{"compound": "a-InGaZnO4 (low density, 4.75 g/cc)", "system": "O atom (bonded to 1 In and 2 Ga at 1.83 to 2.18 Å), defect-free, quenched sample 8", "method": "DFT (r2SCAN)", "remark": "such values missed their lab check; a learned potential made the glass", "C_Q (e²qQ/h) of ¹⁷O [MHz]": 5.75, "electric field gradient asymmetry parameter": 0.50}